PBE gives HfTi2N3 (space group P-3m1) a density of states within about 0.4 eV of the Fermi level of 0.366 states/eV per atom.